Computed values

crystal & system & method & remark & result \\
\hline
H loss from cyclo[CCH(O)CHCHCH]* to the surface, giving cyclo[CCCH(O)CHCH]* + H*, on Ru(101̄5) & - & optB88-vdW//rev-vdW-DF2 & not checked against measurements & ΔE of reaction with adsorbates at infinite separation -0.08 eV \\
dissociation of Si₂H₆* into SiH₃SiH₂* and H* on the Si-terminated C54 TiSi₂(111) surface precovered with 8.8 Br atoms/nm² & supercell area of 1.36 nm² & r2SCAN+rVV10//rev-vdW-DF2 & not checked against measurements; the surface itself rearranges; the layer rearranges into a higher form than its reference, and a lower one may exist; an adsorbed state may be short-lived; the layer has a lower arrangement that the search missed; the search may have missed a lower arrangement of the layer; may include a further rebuilding of the surface; the layer is metastable & ΔE of reaction with adsorbates at infinite separation 0.31 eV \\
bond-breaking step that turns adsorbed CHCHCHC into adsorbed CCHCHC plus hydrogen adatom on N/Ti-terminated TiN(100) & - & optB88-vdW//rev-vdW-DF2 & not checked against measurements & ΔE of reaction with adsorbates at infinite separation 1.11 eV \\
amorphous Al2O3 with 7.2 OH per nm² & reaction [C3H7O]* + MoO2Cl2 → Cl* + [C3H7O]MoO2Cl at a full inhibitor layer of isopropanol (bound by iPrOH + OH* → C3H7O* + H2O; 3.6 per nm²), 1.11 nm² cell & optB88-vdW//r2SCAN+rVV10 & not checked against measurements; one patch of a glass that a learned potential made; the slab has a lower form & reaction energy from the separated reactants to the separated products 0.50 eV \\
reaction Al(CH3CH(CH2)CH3)(MeCp)* → Al(MeCp)* + CH3CH(CH2)CH3* on Al/Sc-terminated Al3Sc(111) & - & r2SCAN+rVV10//rev-vdW-DF2 & this method puts whole depositions too far uphill & ΔE of reaction with adsorbates at infinite separation -0.31 eV \\
SrTiO₃(001) (tetragonal phase, TiO₂ termination, no adsorbates) & etch step NF3(g) → F (on 1 Ti) + NF2 (on 1 Ti), where the NF2 is held only through its F, with no bond from its N to the surface (NF3 breaking its N-F bond), 1.21 nm² supercell & r2SCAN+rVV10 & not checked against measurements; a far lower form of the product probably exists & reaction energy with the separated reactants as the zero of energy -1.22 eV \\
CH₃CNCH₃* → CH₃NCCH₂* + H* on Cu(111) & - & rev-vdW-DF2 & not checked against measurements & ΔE of reaction with adsorbates at infinite separation 0.80 eV \\
amorphous HfO₂ with 6.7 OH per 100 Å² of surface & reaction [C2H5O]* + HfCp(NMe2)3 → NMe2* + [C2H5O]Hf(C5H5)(NMe2)2 (HfCp(NMe2)3 = (cyclopentadienyl)tris(dimethylamido)hafnium) at a full inhibitor layer of ethanol (bound by EtOH + OH* → C2H5O* + H2O; 5.9 per nm²), surface cell area 1.19 nm² & r2SCAN+rVV10 & not checked against measurements; one patch of a glass that a learned potential made & reaction energy from the separated reactants to the separated products 0.58 eV \\
bare W(110) & reaction [C5H7O2]* + Mo(cht)(CO)3 → [C5H7O2]Mo(cht)(CO)2* + CO (Mo(cht)(CO)3 = tricarbonyl(cycloheptatriene)molybdenum) at a full inhibitor layer of acetylacetone (enol) (bound by Hacac → C5H7O2* + ½ H2; 2.7 per nm²), 1.48 nm² cell & rev-vdW-DF2//r2SCAN+rVV10 & not checked against measurements & reaction energy from the separated reactants to the separated products 2.24 eV \\
amorphous Ta₂O₅ with 4.7 OH per 100 Å² of surface & reaction [C2H3O2]H* + Ru(EtCp)2 → [C2H3O2]Ru(EtCp)* + EtCpH (Ru(EtCp)2 = bis(ethylcyclopentadienyl)ruthenium) at a full inhibitor layer of acetic acid (bound by AcOH + OH* → C2H3O2* + H2O; 3.9 per nm²), less one molecule per cell,, surface cell area 1.27 nm² & ωB97M-V//r2SCAN+rVV10 & not checked against measurements; one patch of a glass that a learned potential made; the slab has a lower form & reaction energy to the adsorbed products, relative to the separated reactants -0.08 eV \\
the reaction Mo(N(CH3)2)4(NH)* → Mo(N(CH3)2)4* + NH* on Mo/N-terminated β-Mo2N(001) & - & optB88-vdW//rev-vdW-DF2 & this method puts whole depositions too far uphill & ΔE of reaction with adsorbates at infinite separation 0.32 eV \\
elementary step CCC* + * → C2* + C* on Rh(211) & - & r2SCAN+rVV10//rev-vdW-DF2 & not checked against measurements; the slab's lower magnetic state isn't used & ΔE of reaction with adsorbates at infinite separation -1.13 eV \\